With r²SCAN, we obtain for an ordered alloy with Sc on 1 of 2 Al sites in AlN in P63mc (wurtzite structure, neutral AlScN2 cell of symmetry P3m1, Sc fills whole (0001) planes, in tension along [0001], other stresses relaxed) a bond distance r_Sc–N (bond with the largest elongation, ε$_{tensile}$ = 0%) of 2.157 Å, a bond distance r_Sc–N (bond with the largest elongation, ε$_{tensile}$ = 1%) of 2.162 Å, a bond distance r_Sc–N (bond with the largest elongation, ε$_{tensile}$ = 2.5%) of 2.172 Å, a bond distance r_Sc–N (bond with the largest elongation, ε$_{tensile}$ = 5%) of 2.195 Å, a bond distance r_Sc–N (bond with the largest elongation, ε$_{tensile}$ = 7.5%) of 2.228 Å and a bond distance r_Sc–N (bond with the largest elongation, ε$_{tensile}$ = 10%) of 2.272 Å.